We ran r²SCAN on the 193Ir Mössbauer spectrum of Sr2Ir2Al (space group C2/c) and found that its Ir IS vs. Ir metal is 1.46 mm/s.
When NaTi2(PO4)3 (space group R-3c) is calculated with r²SCAN, the zz component of the Na electric-field-gradient tensor in its principal axis system is -1.07 ×10²¹ V/m², the electric field gradient asymmetry η at the sodium nucleus is 0.00, the magnitude of CQ(Na) is 2.69 MHz, the frequency of the uppermost Na NQR line is 1.35 MHz, the zz component of the Ti electric-field-gradient tensor in its principal axis system is -0.006 ×10²¹ V/m² and the electric field gradient asymmetry η at the titanium nucleus is 0.00.